DFT results

crystal & symmetry & system & method & result \\
\hline
BeB$_2$C$_2$(010) slab & Pmmn & - & r2SCAN+rVV10 & ionization potential 3.73 eV \\
Mg$_{15}$NbSi$_{16}$O$_{48}$ & Cm & - & DFT-r2SCAN & density 4.08 g/cm³; energy above competing phases 286 meV/atom; cohesive energy 5.80 eV/atom \\
Ca-Y-Pt compound Ca$_3$YPt$_4$ & I4/mmm & (114) face & DFT-r2SCAN & work function 3.05 eV \\
bixbyite-type Zr$_2$ON$_2$ & Ibca & - & DFT-r2SCAN & bulk modulus 216 GPa \\
Hg$_2$CdSe$_2$S & Cmc2$_1$ & - & DFT-r2SCAN & energy of formation -0.42 eV per atom \\
silver niobium oxide AgNb$_3$O$_8$ & Ibam & - & DFT-r2SCAN & energy of formation -2.55 eV per atom \\
Cu2GaAlSeS3 & P1 & - & DFT-r2SCAN & energy of formation -0.80 eV per atom \\
niobium aluminum carbide Nb$_3$AlC$_2$ & P6$_3$/mmc & - & r2SCAN+rVV10 & volume 13.4 Å³ per atom \\
SiTeS & P21/c & - & r2SCAN+rVV10 & shear modulus 7 GPa; Young's modulus 18 GPa \\
tetragonal scheelite terbium tantalate & - & - & DFT-r2SCAN & density 8.98 g/cm³; energy above competing phases 15 meV/atom \\
Mg-Cu-Ga compound MgCu$_2$Ga$_3$ & P4mm & - & DFT-r2SCAN & mean energy of a set of vacancies 0.60 eV \\
WTe$_7$S$_{16}$ & R-3m & - & HSE06+D3 & density 4.80 g/cm³; energy above competing phases 193 meV/atom \\
LaAgSi2 & Cmcm & - & DFT-r2SCAN & bulk modulus 92 GPa \\
Sc(SeO$_3$)Cl & Pnma & - & r2SCAN+rVV10 & density 3.61 g/cm³; energy above competing phases -64 meV/atom; cohesive energy 4.95 eV/atom \\
L10 PdAg & P4/mmm & (101) surface & RPBE & adsorption energy of O by RPBE 1.75 eV \\
lead lanthanum iodide PbLa$_3$I$_3$ & I4$_1$32 & (310) face & DFT-r2SCAN & surface energy 0.39 J/m² \\